O(2×1)/Mo(110) with threefold-hollow adsorption at θ_O = 0.5, surface Mo atom (bonded to O and 10 Mo, and to N of the adsorbate; 1.1 Å below the adsorbate-free surface's top heavy atom; Mo-O 2.03 Å, Mo-Mo 2.64 to 3.18 Å, Mo-adsorbate N 2.00 Å) beside intact adsorbed NO, 0.89 nm⁻² coverage
functional: PBEsol ΔSCF on r2SCAN+rVV10 geometries
remark: a bond of the surface opens
E_B(Mo 3d5/2) (E_F = 0, calibrated to one experimental line): 228.02 eV
ΔE_B(Mo 3d5/2) relative to the substrate line: 0.12 eV